ordered WS0.5Se1.5 (space group Pmn21), (001) biaxial strain, ε = -2.25% by PBE+D3(BJ) (remark: doubtful) -> mean high-frequency relative permittivity 12.78, long-wavelength index of refraction (isotropic average) 3.574
TaZrN2 (space group P-6m2) by DFT (PBE) -> calculated electronic band gap 0.00 eV
ordered In0.25Ga0.75Se0.75S0.25 (space group P3m1), (0001) biaxial strain, ε = +1.2% by PBE+D3(BJ) -> unit cell dimension a 3.839 Å, c-axis length 15.93 Å, crystal density 4.842 g/cm^3, mean nearest-neighbor separation 2.491 Å, shortest Ga–neighbor distance in the first coordination shell 2.447 Å, maximum first-shell bond length around gallium 2.627 Å
chalcopyrite GaCuTe2 by PBEsol+D3 -> mean atomic volume 26.5 Å³ per atom
Sn2Zn2Au (space group Ccc2) by PBE+D3(BJ) -> density of states within about 0.2 eV of the Fermi energy 0.394 states/eV per atom
RuPtCu2Al8 (space group C222), -0.75% biaxial strain in the (001) plane by r2SCAN meta-GGA -> unit cell dimension a 4.967 Å, cell parameter along the b axis 8.430 Å, c-axis length 8.586 Å, crystal density 5.905 g/cm^3, mean nearest-neighbor separation 2.528 Å, shortest Al–neighbor distance in the first coordination shell 2.537 Å
Ge2SbAlTe5 (space group P3m1), P3m1-ordered, unlike-pair fraction 20% by rev-vdW-DF2 -> mean atomic volume 28.4 Å³ per atom
AlB2-type ScB2, at a pressure of 3 GPa by DFT (PBE) -> calculated electronic band gap 0.00 eV; vs observed: ScB2 (P6/mmm) at ambient pressure: band gap = 0 eV (a metal, no gap)